Simulation summary

Q: What does r2SCAN+rVV10 give for the reaction CH3S* + H2 → MeSH + H* at a full inhibitor layer of methanethiol (bound by MeSH + OH* → CH3S* + H2O; 4.5 per nm²) on a-Al2O3 (7.2 OH/nm²) (1.11 nm² of surface per supercell) (remark: one patch of a glass that a learned potential made; the slab has a lower form)?
A: The H-Al distance of the bond formed in the reaction, in the product geometry is 1.58 Å.